First-principles data

| compound | system | functional | remark | σ_n(T = 300 K) for direct multiphonon capture of an electron at a defect of charge +1 [cm²] |
|---|---|---|---|---|
| 4H-silicon carbide | P incorporated on the C sublattice paired with As incorporated on the Si sublattice, on a hexagonal C lattice site and a quasi-cubic Si lattice site, total spin moment 1 μB in the +1 charge state and 0 μB in the 0 charge state | r²SCAN + one-dimensional multiphonon theory with HSE06 coupling | one charge is never the lowest (negative U); the same atoms are lower as another defect; from an extrapolated curve; near or past the s-wave limit, so it only shows fast capture; such values missed their lab check badly, and real capture can be far faster | 2.8e-13 |